Calculated properties

LDA gives WMoO4 in P-3m1, no. 164 a harmonic mean of the directional hole effective masses of 0.512 m0.
LDA predicts that Mg2GaAl3O8 in C2/m, no. 12 ((100)-plane biaxial strain: -2.4%) (remark: doubtful) has a harmonic mean of the directional hole effective masses of 2.017 m0.